First-principles data

| crystal | space group | case | theory | remark | principal ⁹¹Zr hyperfine value (smallest in size) [MHz] | principal ⁹¹Zr hyperfine value (middle in size) [MHz] | principal ⁹¹Zr hyperfine value (largest in size) [MHz] |
|---|---|---|---|---|---|---|---|
| monoclinic ZrO$_{2}$ | P2$_{1}$/c | F$_\text{i}$–N$_\text{O}$, charge -1, spin 1/2, on the O site with 3 Zr at a mean 2.09 Å, about C1 symmetry, nucleus: Zr with 6 O at 2.05 to 2.32 Å and 1 N at 2.18 Å, 2.18 Å from the atom with the most spin | HSE06 | this charge is never the stable one; the isotropic part is numerically unsure by about 3 MHz; the isotropic part lacks core polarization | 8.59 | 9.02 | 10.2 |